PBEsol+D3(BJ) predicts that the (110) surface of GeSiO4 in I41md (6.5 Å film) has an electron affinity of 5.5 eV.

PBE gives a (110)-oriented film of ordered Mg₀.₅Zn₀.₅O (~8 Å thick ({100} of the parent cubic lattice)) an electron affinity of 3.2 eV.